| compound | symmetry | theory | result |
|---|---|---|---|
| ReTe2Cl12 | P-1, #2 | r2SCAN+rVV10 | Re 5d orbital occupancy per atom 5.0; occupied Re 5d band center relative to the valence band maximum -3.04 eV; Te 5s orbital occupancy per atom 1.4; occupied Te 5s band center relative to the valence band maximum -9.93 eV; Te 5p orbital occupancy per atom 2.6; Cl 3p orbital occupancy per atom 5.3 |
| Sc6CSe3S2 | C2/m, #12 | r²SCAN | S 3p orbital occupancy per atom 4.8; normalized first moment of the occupied S 3p projected density of states about EF -5.56 eV |
| Ca2AgSi3 | Fmmm | r²SCAN | Ag 4d orbital occupancy per atom 9.8; normalized first moment of the occupied Ag 4d projected density of states about EF -5.88 eV; Si 3p orbital occupancy per atom 3.5; normalized first moment of the occupied Si 3p projected density of states about EF -3.18 eV |
| Li10B14O25Br2 | F23, #196 | r²SCAN | B 2p orbital occupancy per atom 1.1; occupied B 2p band center relative to the valence band maximum -5.05 eV; O 2p orbital occupancy per atom 5.0; occupied O 2p band center relative to the valence band maximum -2.85 eV; Br 4p orbital occupancy per atom 5.7; occupied Br 4p band center relative to the valence band maximum -0.83 eV |